Computed values

| Compound | Symmetry | System | Method | Remark | Formation energy [eV] |
|---|---|---|---|---|---|
| La2Cu4Zn3Ga intermetallic | P-4m2 | neutral Ga interstitial (Ga_{i}), vs. pure elements, 30 atoms/cell | DFT-LDA | doubtful: it includes the strain energy of another functional's geometry | 0.01 |
| Ba2ZrRuO6 | Fm-3m | neutral O vacancy, 30-atom cell, from the pure elements | HSE06 hybrid DFT | doubtful: it includes the strain energy of another functional's geometry | 4.01 |
| BaPtZn intermetallic | P6_3/mmc | neutral Pt vacancy (V_{Pt}), vs. pure elements, 24 atoms/cell | rev-vdW-DF2 | doubtful: it includes the strain energy of another functional's geometry | 1.87 |
| Hg3Zn3S2Se4 | P3m1 | neutral Hg-on-Zn antisite (site 3 of 3), 48-atom cell, from the pure elements | PET-OMAD-S (machine-learned potential) | - | 1.04 |
| Sr2SnGe2 | P4/mbm | neutral Ge-on-Sn antisite, 30-atom cell, from the pure elements | BEEF-vdW | doubtful: it includes the strain energy of another functional's geometry | 0.41 |
| PtTiS3Se | Cm | neutral Ti vacancy (V_{Ti}), vs. pure elements, 36 atoms/cell | HSE06+D3(BJ) | doubtful: it includes the strain energy of another functional's geometry | 6.64 |
| TaW2Mo intermetallic | P4mm | neutral Mo vacancy (V_{Mo}), vs. pure elements, 32 atoms/cell | r²SCAN+D3(BJ)-ATM | - | 4.19 |
| In3Al4As7 (indium aluminum arsenide) | Cm | neutral As vacancy (V_{As}) (site 4 of 7), vs. pure elements, 42 atoms/cell | PET-OMat-S+D3(BJ) (machine-learned potential) | - | 3.25 |